Calculated properties

* Ba2PbSnO6 [Fm-3m]: PBE0 calculated VBM–CBM gap 1.05 eV
* TiSiO₄ [Cmmm], +1.6% (010) biaxial strain: GW (G₀W₀@PBE) calculated VBM–CBM gap 2.74 eV
* CuBiPCl [P3m1]: PBE+D3(BJ) calculated VBM–CBM gap 0.62 eV
* ordered Sn₀.₂Ge₀.₈Se [Cm], -3% (001) biaxial strain: DFT-LDA calculated VBM–CBM gap 0.00 eV
* Na₃TaS₄ [P4̄3m]: WC calculated VBM–CBM gap 3.25 eV
* Nb2Re2Se7Te [Pm], -1.5% biaxial strain in the (001) plane: PBE+D3(BJ) calculated VBM–CBM gap 0.00 eV
* Al₆SbAs₅ [P3m1]: HSE06@PBE calculated VBM–CBM gap 1.09 eV
* cubic perovskite BaNbO3 [Pm-3m], +3% shear strain between [110] and [001]: DFT (PBEsol) calculated VBM–CBM gap 0.00 eV
* SnPt₂S₆ [P3̄1m]: GW (G₀W₀@PBE) calculated VBM–CBM gap 1.60 eV
* cubic CsPbBr3 [Pm-3m], +2% uniaxial strain along [110], other dimensions held: GW (G₀W₀@PBE) calculated VBM–CBM gap 2.46 eV
* pyrochlore Lu₂Ti₂O₇, -1% (001) biaxial strain: DFT (PBEsol) calculated VBM–CBM gap 2.45 eV
* HfZrSi₂O₈ [I4̄m2]: HSE06 hybrid DFT calculated VBM–CBM gap 6.64 eV
* ScAsSe₂Te, two-dimensional crystal: DFT (PBEsol) calculated VBM–CBM gap 1.16 eV
* ordered In₀.₅Al₀.₅N [P3m1], P = 20 GPa: TASK calculated VBM–CBM gap 2.13 eV; vs observed: In0.5Al0.5N (alloy, wurtzite, P63mc): optical gap = 2.56 eV (film, sputtered on sapphire, degenerate n-type 10^20-10^21 cm-3, Burstein-Moss shifted)
* low kalsilite (KAlSiO₄), -2% (112̄0) biaxial strain: optB88-vdW calculated VBM–CBM gap 4.52 eV
* cuprite Cu₂O, +1.5% uniaxial strain parallel to [111]: GW (G₀W₀@LDA) calculated VBM–CBM gap 1.35 eV; vs observed: unstrained Cu2O (cuprite, Pn-3m): band gap = 2.0 eV